Calculated properties

| crystal | system | theory | remark | result |
|---|---|---|---|---|
| F-passivated 2×1 Si(100) surface with each dimer atom capped by a single F | one impact of a neutral 15 eV Ar atom, incident along the normal, on a line that passes 1.31 Å from Si 2.5 Å below the top and 0.63 Å from Si 3.9 Å below the top, slab at 0 K | r2SCAN molecular dynamics | one trajectory, not a mean | max. Ar depth relative to the highest host atom (positive below, negative above) 1.84 Å; projectile–F distance of closest approach 2.12 Å; projectile–Si distance of closest approach 1.97 Å; highest recoil energy among the slab's silicon atoms 1.70 eV; highest recoil energy among the slab's fluorine atoms 1.01 eV |
| pristine copper (111) surface | one impact of a neutral 15 eV Ar atom, 0° off normal, aimed 0.1 Å from the uppermost Cu, initial line of flight 0.10 Å from top Cu and 1.36 Å from Cu at depth 2.1 Å, T_sub = 0 K | RPBE molecular dynamics | not checked against measurements; one trajectory, not a mean | max. Ar depth relative to the highest host atom (positive below, negative above) -1.34 Å; greatest recoil energy of any of the slab's atoms 9.93 eV |
| pristine tungsten (110) surface | one impact of a neutral 35 eV Ar atom, 0° off normal, aimed 0.1 Å from the uppermost W, initial line of flight 0.10 Å from top W and 1.48 Å from W at depth 2.1 Å, T_sub = 0 K | PBEsol molecular dynamics | not checked against measurements; one trajectory, not a mean | max. Ar depth relative to the highest host atom (positive below, negative above) -1.35 Å; greatest recoil energy of any of the slab's atoms 16.81 eV |
| restructured model of amorphous Si3N4 containing NH2 and NH | one impact of a neutral 25 eV Ar atom, incident along the normal, on a line that passes 1.12 Å from N 4.2 Å below the top and 0.41 Å from Si 5.2 Å below the top, slab at 0 K | r2SCAN molecular dynamics | one trajectory, not a mean; a learned potential made the glass | max. Ar depth relative to the highest host atom (positive below, negative above) 4.14 Å; projectile–H distance of closest approach 1.97 Å; projectile–N distance of closest approach 1.84 Å; projectile–Si distance of closest approach 1.77 Å |
| (0001) facet of a graphite crystal | one impact of a neutral 48 eV Ar atom, incident along the normal, on a line that passes 0.70 Å from C at the top and 0.72 Å from C at the top, slab at 0 K | RPBE molecular dynamics | not checked against measurements; the slab relaxed to another structure in this functional; one trajectory, not a mean | max. Ar depth relative to the highest host atom (positive below, negative above) 0.78 Å; greatest recoil energy of any of the slab's atoms 9.15 eV |
| bare (-111)-oriented monoclinic HfO2 surface | one impact of a neutral 35 eV Ar atom, incident along the normal, aimed at a point 0.1 Å from the highest atom, which is O, on a line that passes 0.10 Å from O at the top and 1.82 Å from Hf 0.9 Å below the top, slab at 0 K | r2SCAN molecular dynamics | one trajectory, not a mean | max. Ar depth relative to the highest host atom (positive below, negative above) -0.23 Å; projectile–Hf distance of closest approach 2.40 Å; projectile–O distance of closest approach 1.46 Å; highest recoil energy among the slab's oxygen atoms 12.77 eV; highest recoil energy among the slab's hafnium atoms 2.90 eV |